Calculated properties

According to HSE03, a two-dimensional crystal of InTe (indium(II) telluride) (in-plane strain: +2%, biaxial) has a calculated band gap of 1.5 eV.